HSE06 run on monoclinic HfO2 (space group P21/c), Nb on Hf's site next to interstitial H, net spin 1 μB at charge +1 and 0 μB at charge 0, in a metastable form at charge +1 (remark: a lower electronic state was found; one vibration describes it poorly; such barriers missed their lab check, and real ones can be far lower) finished: classical capture barrier from the configuration-coordinate curves (electron capture at charge +1) = 0.03 eV, Marcus capture barrier (electron capture at charge +1) = 0.02 eV